First-principles data

## O vacancy with added 2 H near the interface of SiO2 on Si(001) (model 3), 0.3 Å into the Si from interface 1
DFT-HSE06 results
remark: one site in one model; not checked against measurements
passivation reaction energy (negative if exothermic) exchanging atoms with H2 molecules (Fermi level at mid-gap of Si): -0.42 eV

## O vacancy near the Al2O3-on-Ge(001) interface after H addition to the defect, 0.4 Å into the amorphous Al2O3 from interface 1, the upper (001) face of Ge against Al2O3
DFT-r2SCAN results
remark: one site in one model; includes a wider rearrangement of the stack; not checked against measurements
passivation reaction energy (negative if exothermic) exchanging atoms with H2 molecules (Fermi level at mid-gap of Ge): -0.88 eV